DFT results

ordered Sn0.75Si0.25S2 in Immm was studied in PBE, where its cell volume per atom equals 22.8 Å³ per atom.